{"formula": "R8 Ge", "sg": "No. 148", "case": "substitutional In atom (site 2 of 2), 1 in every 32 substituted", "xc": "GFN1-xTB (tight binding)", "electronic DOS in a window of about ±0.4 eV centered on the Fermi energy [states/eV per atom]": 0.174}